According to r²SCAN, orthorhombic Zr<sub>2</sub>TiCo<sub>3</sub> (Imma, No. 74) has a bare plasma frequency ω<sub>pl</sub> of 3.85 eV, an RMS Fermi velocity of 3.99 ×10⁵ m/s, a ρλ of 14.4 ×10⁻¹⁶ Ω m², a lowest free-carrier plasma energy of 3.74 eV, a Drude plasma energy (maximum over directions) of 3.95 eV and a resistivity–mean free path product along the best axis of 14.0 ×10⁻¹⁶ Ω m².
According to r²SCAN, monoclinic Y<sub>2</sub>NiSn<sub>2</sub> (C2/m, No. 12) has a bare plasma frequency ω<sub>pl</sub> of 2.57 eV, an RMS Fermi velocity of 3.05 ×10⁵ m/s, a ρλ of 25.6 ×10⁻¹⁶ Ω m², a lowest free-carrier plasma energy of 2.22 eV, a Drude plasma energy (maximum over directions) of 2.80 eV and a resistivity–mean free path product along the best axis of 22.7 ×10⁻¹⁶ Ω m².
At the r²SCAN level, orthorhombic CaRuIn<sub>4</sub> (Pmma, No. 51) shows a bare plasma frequency ω<sub>pl</sub> of 3.32 eV, an RMS Fermi velocity of 4.08 ×10⁵ m/s, a ρλ of 20.1 ×10⁻¹⁶ Ω m², a lowest free-carrier plasma energy of 2.55 eV, a Drude plasma energy (maximum over directions) of 4.09 eV and a resistivity–mean free path product along the best axis of 14.2 ×10⁻¹⁶ Ω m².
At the r²SCAN level, Nb2Ni2Ru (P4/mbm) shows a bare plasma frequency ω<sub>pl</sub> of 3.41 eV, an RMS Fermi velocity of 3.24 ×10⁵ m/s, a ρλ of 14.9 ×10⁻¹⁶ Ω m², a lowest free-carrier plasma energy of 2.88 eV, a Drude plasma energy (maximum over directions) of 4.27 eV and a resistivity–mean free path product along the best axis of 10.5 ×10⁻¹⁶ Ω m².
At the r²SCAN level, UAu2Sn (I4/mmm) shows a bare plasma frequency ω<sub>pl</sub> of 3.61 eV, an RMS Fermi velocity of 5.29 ×10⁵ m/s, a ρλ of 21.5 ×10⁻¹⁶ Ω m², a lowest free-carrier plasma energy of 3.02 eV, a Drude plasma energy (maximum over directions) of 3.87 eV and a resistivity–mean free path product along the best axis of 19.0 ×10⁻¹⁶ Ω m².
According to r²SCAN, trigonal IrGe<sub>4</sub> (P3<sub>1</sub>21, No. 152) has a bare plasma frequency ω<sub>pl</sub> of 2.04 eV, an RMS Fermi velocity of 3.39 ×10⁵ m/s, a ρλ of 42.4 ×10⁻¹⁶ Ω m², a lowest free-carrier plasma energy of 1.44 eV, a Drude plasma energy (maximum over directions) of 2.90 eV and a resistivity–mean free path product along the best axis of 22.7 ×10⁻¹⁶ Ω m².
At the r²SCAN level, cubic YbMg (Pm-3m, No. 221) shows a bare plasma frequency ω<sub>pl</sub> of 4.41 eV, an RMS Fermi velocity of 4.26 ×10⁵ m/s and a ρλ of 12.5 ×10⁻¹⁶ Ω m².
At the r²SCAN+rVV10 level, monoclinic IrIBr<sub>6</sub> (C2/m, No. 12) shows a bare plasma frequency ω<sub>pl</sub> of 1.77 eV, an RMS Fermi velocity of 2.47 ×10⁵ m/s, a ρλ of 41.4 ×10⁻¹⁶ Ω m², a lowest free-carrier plasma energy of 1.06 eV, a Drude plasma energy (maximum over directions) of 2.09 eV and a resistivity–mean free path product along the best axis of 31.1 ×10⁻¹⁶ Ω m².
According to r²SCAN, cubic TiPd<sub>2</sub>Zn (Fm-3m, No. 225) has a bare plasma frequency ω<sub>pl</sub> of 4.41 eV, an RMS Fermi velocity of 4.06 ×10⁵ m/s and a ρλ of 10.7 ×10⁻¹⁶ Ω m².
According to r²SCAN, hexagonal Hf<sub>5</sub>CuSb<sub>3</sub> (P6<sub>3</sub>/mcm, No. 193) has a bare plasma frequency ω<sub>pl</sub> of 3.13 eV, an RMS Fermi velocity of 4.26 ×10⁵ m/s, a ρλ of 22.5 ×10⁻¹⁶ Ω m², a lowest free-carrier plasma energy of 2.44 eV, a Drude plasma energy (maximum over directions) of 4.18 eV and a resistivity–mean free path product along the best axis of 12.9 ×10⁻¹⁶ Ω m².
At the r²SCAN level, monoclinic TaRhSi (P2<sub>1</sub>/m, No. 11) shows a bare plasma frequency ω<sub>pl</sub> of 1.94 eV, an RMS Fermi velocity of 2.57 ×10⁵ m/s, a ρλ of 37.2 ×10⁻¹⁶ Ω m², a lowest free-carrier plasma energy of 1.30 eV, a Drude plasma energy (maximum over directions) of 2.72 eV and a resistivity–mean free path product along the best axis of 20.9 ×10⁻¹⁶ Ω m².
At the r²SCAN level, orthorhombic Zr<sub>2</sub>Be<sub>2</sub>Cd (Cmmm, No. 65) shows a bare plasma frequency ω<sub>pl</sub> of 3.48 eV, an RMS Fermi velocity of 4.04 ×10⁵ m/s, a ρλ of 17.3 ×10⁻¹⁶ Ω m², a lowest free-carrier plasma energy of 1.99 eV, a Drude plasma energy (maximum over directions) of 4.79 eV and a resistivity–mean free path product along the best axis of 9.29 ×10⁻¹⁶ Ω m².